{"formula": "CuCdAlTe3", "sg": "Cm", "xc": "DD-RSH-CAM with spin-orbit coupling", "calculated E_gap [eV]": 1.7}
{"formula": "tetragonal Ba₂ZrO₄(001) deposited on cubic NaF(100)", "xc": "r2SCAN+rVV10", "W_sep [J/m²]": 0.410, "d_min (film–substrate) [Å]": 2.43, "interface dipole potential [eV]": -0.0363}